DFT results

According to HSE06//r2SCAN+rVV10, the dimerized Ge(100)-(2×1) surface with one H per dimer atom, after 6.3 O/nm² are adsorbed (simulation cell with a 1.28 nm² cross-section parallel to the surface) (remark: a rebuilt layer, which a real surface needn't reach; r2SCAN+rVV10 missed its lab check on level shifts) has a vacuum-referenced VBM of the slab's upper half of -5.60 eV and a CBM of the slab's upper half vs. vacuum of -3.97 eV.